Simulation summary

ωB97M-V//ωB97X-D3(BJ) run on gaseous TeH(NMe2), name: (dimethylamido)hydridotellurium finished: energy of the relaxed cation relative to the cation at the neutral geometry = -0.88 eV
ωB97M-V//ωB97X-D3(BJ) run on gaseous Ru(allyl)2(CO)2, name: bis(allyl)dicarbonylruthenium finished: energy of the relaxed cation relative to the cation at the neutral geometry = -0.69 eV
ωB97M-V//ωB97X-D3(BJ) run on gaseous Rh(acac)(C2H4), name: (acetylacetonato)(ethylene)rhodium finished: energy of the relaxed cation relative to the cation at the neutral geometry = -0.21 eV, ΔE for anion relaxation from the neutral equilibrium structure = -0.57 eV
ωB97M-V//ωB97X-D3(BJ) run on gaseous BMe(OtBu), name: (tert-butoxo)(methyl)boron finished: energy of the relaxed cation relative to the cation at the neutral geometry = -1.72 eV